DFT results

| formula | system | theory | binding energy of the two layers [J/m²] |
|---|---|---|---|
| InAlO3 | nanosheet, bilayer, 180° twist, O on top of O | PET-OMat-S+D3(BJ) (machine-learned potential) | 0.216 |
| MoTe2 | sheet, two layers, turned 180°, Te over Te | CHGNet 0.3.0+D3(BJ) (machine-learned potential) | 0.466 |
| WSSe | nanosheet, bilayer, 0° twist, S at the hollow site | DFT (LDA) | 0.190 |
| NiClBr | nanosheet, 2L, parallel, top-layer Cl over bottom-layer Ni | MACE-MPA-0+D3(BJ) (machine-learned potential) | 0.224 |
| InSe | nanosheet, bilayer, 180° twist, Se on top of Se | PBE+D3(BJ) | 0.189 |
| MoSeTe | sheet, two layers, turned 180°, Se over Te | DFT (LDA) | 0.098 |
| SnSiCS | nanosheet, double layer, interlayer rotation 180°, Sn at the S top site | PBE+D3(BJ) | 0.223 |
| MoS2 | nanosheet, double layer, interlayer rotation 180°, S at the Mo top site | PET-MAD-S 1.6+D3(BJ) (machine-learned potential) | 0.431 |